crystal  space group  case  method  remark  vacuum work function [eV]
Ca2Sn2AsP  -  (110) surface slab, ca. 12 Å thick, outermost calcium exchanged for strontium  HSE  -  3.67
barium copper silicide (BaCu2Si)  P63/mmc, #194  (10-10) face, thickness t = 10.7 Å  GGA-PBEsol  -  2.96
Ba3Au intermetallic  R-3m, #166  (11-20) face, thickness t = 9.2 Å  MVS  -  2.33
Sr2NiCu intermetallic  P63/mmc, #194  (10-10) face, thickness t = 3.6 Å  r2SCAN+rVV10  -  3.20
Mo5Ag intermetallic  C2/m, #12  (110) face, thickness t = 7.7 Å  r2SCAN+SOC  -  3.94
Ru3PtGa4 intermetallic  R-3m, #166  (10-10) face, thickness t = 3.7 Å  r²SCAN  -  4.63
gold gallium antimonide (Au2GaSb)  I-42d, #122  (110) face, thickness t = 6.4 Å  GGA-PBEsol  doubtful: the cell's symmetry or starting geometry may have kept it from a lower structure  4.65
beta-MoNi4(100) surface  -  thickness t = 11.3 Å  HSE  -  4.72